Simulation summary

scalar-relativistic MP2 gives an isolated pair of neutral Al and Sn atoms (lowest electronic state found, relative to the separate atoms) (remark: not checked against measurements) an interaction energy (0.2 Å apart) of 11481.6 eV, an interaction energy (0.25 Å apart) of 7071.9 eV, an interaction energy (0.3 Å apart) of 4700.7 eV, an interaction energy (0.35 Å apart) of 3277.4 eV, an interaction energy (0.45 Å apart) of 1666.0 eV and an interaction energy (0.5 Å apart) of 1227.9 eV. scalar-relativistic CCSD(T) predicts that the Mo–La pair (neutral atoms, isolated) (most stable electronic state found, E = 0 for the dissociated atoms) (remark: not checked against measurements) has an interaction energy (0.8 Å apart) of 646.0 eV, an interaction energy (1 Å apart) of 262.8 eV, an interaction energy (1.1 Å apart) of 166.9 eV, an interaction energy (1.2 Å apart) of 106.6 eV, an interaction energy (1.3 Å apart) of 67.35 eV and an interaction energy (1.4 Å apart) of 41.31 eV. scalar-relativistic ωB97M-V gives the F–La pair (neutral atoms, isolated) (most stable electronic state found, E = 0 for the dissociated atoms) (remark: not checked against measurements) an interaction energy (0.2 Å apart) of 9013.0 eV, an interaction energy (0.25 Å apart) of 5536.0 eV, an interaction energy (0.3 Å apart) of 3662.0 eV, an interaction energy (0.4 Å apart) of 1800.3 eV, an interaction energy (0.45 Å apart) of 1294.5 eV and an interaction energy (0.5 Å apart) of 950.5 eV. scalar-relativistic ωB97M-V gives an isolated pair of neutral Be and K atoms (lowest electronic state found, relative to the separate atoms) (remark: not checked against measurements) an interaction energy (0.07 Å apart) of 9811.9 eV, an interaction energy (0.1 Å apart) of 5829.0 eV, an interaction energy (0.125 Å apart) of 4114.2 eV, an interaction energy (0.15 Å apart) of 3060.3 eV, an interaction energy (0.2 Å apart) of 1872.5 eV and an interaction energy (0.25 Å apart) of 1229.1 eV. scalar-relativistic MP2 gives the Zn–Tl pair (neutral atoms, isolated) (most stable electronic state found, E = 0 for the dissociated atoms) (remark: not checked against measurements; lacks spin-orbit coupling, which matters here) an interaction energy (1.1 Å apart) of 129.7 eV, an interaction energy (1.2 Å apart) of 82.35 eV, an interaction energy (1.3 Å apart) of 52.78 eV, an interaction energy (1.4 Å apart) of 34.20 eV, an interaction energy (1.5 Å apart) of 22.28 eV and an interaction energy (1.6 Å apart) of 14.47 eV. scalar-relativistic Hartree-Fock gives the He–Ca pair (neutral atoms, isolated) (most stable electronic state found, E = 0 for the dissociated atoms) (remark: not checked against measurements) an interaction energy (0.6 Å apart) of 82.74 eV, an interaction energy (0.7 Å apart) of 54.56 eV, an interaction energy (0.8 Å apart) of 38.11 eV, an interaction energy (0.9 Å apart) of 27.28 eV, an interaction energy (1 Å apart) of 19.51 eV and an interaction energy (1.1 Å apart) of 13.81 eV. scalar-relativistic MP2 gives the Rh–Bi pair (neutral atoms, isolated) (most stable electronic state found, E = 0 for the dissociated atoms) (remark: not checked against measurements) an interaction energy (1 Å apart) of 317.9 eV and an interaction energy (1.1 Å apart) of 205.9 eV. scalar-relativistic Hartree-Fock predicts that the B–N pair (neutral atoms, isolated) (most stable electronic state found, E = 0 for the dissociated atoms) (remark: not checked against measurements) has an interaction energy (0.6 Å apart) of 68.89 eV, an interaction energy (0.7 Å apart) of 37.58 eV, an interaction energy (0.8 Å apart) of 18.74 eV, an interaction energy (0.9 Å apart) of 7.983 eV, an interaction energy (1 Å apart) of 2.199 eV and an interaction energy (1.1 Å apart) of -0.556 eV.